Computed values

crystal & symmetry & system & theory & remark & result \\
\hline
Cu4S5SeSi2 & P1, no. 1 & - & r2SCAN & - & bulk modulus 84 GPa \\
O13P4SZr2 & C2, no. 5 & - & r²SCAN+rVV10 & - & density 3.06 g/cm³; energy above competing phases 126 meV/atom; cohesive energy 5.92 eV/atom \\
InLu3O6 & Ia-3, no. 206 & (111) facet & r2SCAN & - & surface energy 1.10 J/m2 \\
CuAu-type InMg & - & spin-orbit: if heavy & phonons alone in r²SCAN, at 300 K & - & phonon-limited resistivity at 300 K in r2SCAN, with any correction for spin-orbit coupling 5.43 μΩ cm; mean free path of electrons at 300 K in r2SCAN, with any correction for spin-orbit coupling 15.7 nm \\
FeAl2(PO4)3 & P-1 & temperature: 300 & Boltzmann equation in PET-OMat, on a structure that the potential relaxed and DFT didn't & - & mean width of the phonons, as a share of their frequency, at 300 K by the Boltzmann equation in a learned potential 1.47 %; share of the lattice thermal conductivity that is tunnelling between modes at 300 K by the Boltzmann equation in a learned potential 9.69 %; share of the heat-carrying phonons' scattering that is by four-phonon collisions at 300 K by the Boltzmann equation in a learned potential 7.3 %; free path beyond which half of the heat is carried at 300 K by the Boltzmann equation in a learned potential 37.6 nm \\
CeCoFeNi3 & P-6m2, no. 187 & - & r2SCAN & - & volume 13.8 Å³/atom \\
CuAu2TaTe4 & P-42m & - & r²SCAN+rVV10 & - & density 8.40 g/cm³; energy above competing phases 0 meV/atom; cohesive energy 4.00 eV/atom \\
C3Hf2N11Si8YYb & P1, no. 1 & - & r2SCAN & - & shear modulus 130 GPa; Young's modulus 320 GPa \\
CdIn5S8 & F-43m, no. 216 & (211) facet & r²SCAN+rVV10 & - & surface energy 0.45 J/m2 \\
AlF4Ga & Cc, no. 9 & - & r2SCAN & - & magnetic moment 0.00 μB/atom \\
BeB2N2 & P3m1 & - & r2SCAN & - & magnetic moment 0.00 μB/atom \\
RuPS & P21/c & - & r²SCAN+rVV10 & - & formation energy -0.79 eV/atom \\
Al3Mg2Si5 & P4/mmm, no. 123 & - & r2SCAN & - & calculated band gap 0.00 eV \\
Ga2Te5Zn4 & I4_1/amd, no. 141 & - & r²SCAN+rVV10 & - & calculated band gap 0.25 eV \\
CaSiTeO6 & P-6c2 & (10-12) surface & r2SCAN & may be polar & surface energy 1.21 J/m2 \\
Li2MoO4 & Fd-3m, no. 227 & window: 700 1400 & PBEsol & - & strongest Raman line between 700 and 1400 cm⁻¹ 896 cm⁻¹; scattering efficiency of the strongest Raman line between 700 and 1400 cm⁻¹ 333.3 10⁻⁹ per cm and steradian; scattering efficiency of all the Raman lines between 700 and 1400 cm⁻¹, longitudinal ones aside 402.5 10⁻⁹ per cm and steradian; share of the strongest Raman line between 700 and 1400 cm⁻¹ in the spectrum's area 49 %; highest vibration at Γ, without the longitudinal shift 896 cm⁻¹ \\